{"formula": "BaGa", "sg": "P6₃/mmc", "case": "(112̄0) face, 8.4 Å thick", "xc": "PET-MAD-S 1.6 (machine-learned potential)", "surface formation energy [J m-2]": 0.62}
{"formula": "YNiSi", "sg": "I4₁md", "case": "neutral Ni monovacancy, cell size N_atoms = 30", "xc": "r2SCAN", "electronic density of states near the Fermi level (within about 0.4 eV) [states/eV per atom]": 0.660}
{"formula": "Ga5PAs2Sb2", "sg": "P1", "case": "neutral Li interstitial, 30-atom cell, from the pure elements", "xc": "LDA", "remark": "doubtful: it includes the strain energy of another functional's geometry", "formation energy [eV]": -0.39}
{"formula": "ordered In₀.₇₅Al₀.₂₅Sb₀.₇₅As₀.₂₅", "sg": "Pm", "xc": "PET-OMAD-S (machine-learned potential)", "longitudinal sound velocity vl (polycrystalline) [km s⁻¹]": 3.724, "shear sound speed (polycrystalline) [km s⁻¹]": 2.023, "Debye temperature (elastic) [K]": 212.7}
{"formula": "TiTaAl₄", "sg": "Cmcm", "case": "neutral N interstitial defect, cell size N_atoms = 36", "xc": "r2SCAN", "electronic density of states near the Fermi level (within about 0.4 eV) [states/eV per atom]": 0.424}
{"formula": "InGa₂AsSb₂", "sg": "Cm", "case": "(010) face, 6.5 Å thick", "xc": "HSE06", "calculated lowest direct bandgap [eV]": 1.158}
{"formula": "URuGa₅", "sg": "P4/mmm", "case": "Au on the Ru site, Au doping level: 25%", "xc": "r2SCAN", "remark": "not the ground state; doubtful: the cells may be in different spin or electronic states, so their differences needn't come from the stated change", "total magnetization of the cell [Bohr magnetons]": 0.190}
{"formula": "ordered Rb₀.₄Na₀.₆Br", "sg": "C2/m", "case": "(010) face, 8.9 Å thick", "xc": "PBEsol", "surface formation energy [J m-2]": 0.23}
{"formula": "La₂BiO₅", "sg": "C2", "case": "neutral interstitial O, cell size N_atoms = 32", "xc": "HSE06", "calculated largest Eg near the Fermi energy [eV]": 2.494, "calculated energy gap between occupied and unoccupied states [eV]": 2.494}
{"formula": "Sr₂AgZn", "sg": "P4/mmm", "case": "neutral Zn monovacancy, 32-atom supercell, elemental reference states", "xc": "MACE-MPA-0 (machine-learned potential)", "formation energy [eV]": 0.55}
{"formula": "KGaH₂", "sg": "Cmcm", "case": "(001) face, 13.5 Å thick", "xc": "PET-OMat-S (machine-learned potential)", "surface formation energy [J m-2]": 0.45}
{"formula": "TiTaNi₂Al₂Si₂", "sg": "Pmm2", "xc": "HSE12", "electronic density of states near the Fermi level (within about 0.4 eV) [states/eV per atom]": 0.356, "frequency of the highest optical mode at Γ in the computed cell [cm-1]": 399.0}
{"formula": "Zr₂O", "sg": "P3̄m1", "case": "(112̄0) face, 8.2 Å thick", "xc": "HSE06", "electronic density of states near the Fermi level (within about 0.2 eV) [states/eV per atom]": 0.420}
{"formula": "PbTe₂", "sg": "Pa3̄", "case": "neutral Te monovacancy, lead-rich, 24 atoms/cell", "xc": "MACE-MPA-0 (machine-learned potential)", "formation energy [eV]": 0.31}
{"formula": "Co₂Pt₃Cu", "sg": "P4/mmm", "case": "(110) face, 7.6 Å thick", "xc": "r2SCAN", "electronic density of states near the Fermi level (within about 0.2 eV) [states/eV per atom]": 0.770, "electron spin polarization in an energy window around EF [%]": -47.66, "maximum atom-resolved spin moment [Bohr magnetons]": 2.217}
{"formula": "Hf2ZrNbS8", "sg": "P3m1", "case": "N substituting for S (site 1 of 8), 1 in 24", "xc": "r2SCAN+D3(BJ)", "electronic density of states near the Fermi level (within about 0.4 eV) [states/eV per atom]": 0.297}